Compound	Case	Functional	Remark	Result
CH3 adsorbed on Al/Co-terminated CoAl(110)	-	optB88-vdW//rev-vdW-DF2	the same calculation in rev-vdW-DF2 missed its lab check	adsorption energy (negative if bound) -2.18 eV; formation energy (against CH4(g) and H2(g)) 0.24 eV
aniline adsorbed on hydroxylated monoclinic ZrO2(-111), with 4.5 bridging OH per nm²	0.75 intact molecules per nm²	r²SCAN+rVV10	not checked against measurements; a bond of the surface opens	adsorption energy (negative if bound) -1.47 eV
Cl2 adsorbed on Si0.5Ge0.5(100)-(2×1), with one H on each dimer atom	coverage 0.82 per nm², intact	HSE06-D3//r²SCAN+rVV10	not checked against measurements; one random arrangement of the alloy; at best metastable, as a reacted form is lower in r2SCAN+rVV10	adsorption energy (negative if bound) -0.30 eV
RuO₄ on clean InP(110)	0.68 intact molecules per nm²	rev-vdW-DF2//r²SCAN+rVV10	the same calculation in r2SCAN+rVV10 missed its lab check; partly dissociated, with a bond stretched by over 18%; at best metastable, as a reacted form is lower in r2SCAN+rVV10	adsorption energy (negative if bound) -2.21 eV
AlH(N(CH3)2)2 adsorbed on Al-terminated Al3Ta(110)	-	r²SCAN+rVV10//rev-vdW-DF2	the same calculation in rev-vdW-DF2 missed its lab check	adsorption energy (negative if bound) -3.31 eV; formation energy (against Al(s), CH4(g), NH3(g) and H2(g)) 0.92 eV
RuO₄/hydroxylated m-HfO₂(1̄11), OH density 2.3 nm⁻² terminal and 2.3 nm⁻² bridging	0.76 intact molecules per nm²	ωB97M-V//r²SCAN+rVV10	not checked against measurements	adsorption energy (negative if bound) -1.13 eV
SiMe3(OH) adsorbed on Si(100)-(2×1), with one OH and one H on each dimer, and every OH on the same side of the row	coverage 0.85 per nm², intact	ωB97M-V//r²SCAN+rVV10	not checked against measurements	adsorption energy (negative if bound) -0.83 eV
Si2H6 adsorbed on Mo(111)	-	RPBE//rev-vdW-DF2	the same calculation in rev-vdW-DF2 missed its lab check; some starts fell apart, so it may be short-lived	adsorption energy (negative if bound) -1.05 eV; formation energy (against SiH4(g) and H2(g)) -0.93 eV
InCl₃ adsorbed on OH-terminated amorphous Al₂O₃ (7.2 OH nm⁻²)	0.90 intact molecules per nm²	RPBE-D3//r²SCAN+rVV10	not checked against measurements; one small patch, and a learned potential made the glass; counts from the monomer, though the vapour can be largely dimers; the surface is metastable, as it has a lower form; a bond of the surface opens	adsorption energy (negative if bound) -1.68 eV
thiophene adsorbed on amorphous SiO2 with 4.1 Si-CH3 per nm²	0.69 intact molecules per nm²	r²SCAN+rVV10	not checked against measurements; one small patch, and a learned potential made the glass	adsorption energy (negative if bound) -0.57 eV
SiHF₃ on the Mo/Si-terminated (110) surface of tetragonal MoSi₂	-	rev-vdW-DF2	this method missed its lab check	adsorption energy (negative if bound) -1.10 eV; formation energy (against HF(g), SiH4(g) and H2(g)) -5.01 eV
MeSH adsorbed on TiN(111), with a full layer of NH in the places of the next N	coverage 1.08 per nm², intact	r²SCAN+rVV10	not checked against measurements; an idealized termination	adsorption energy (negative if bound) -0.34 eV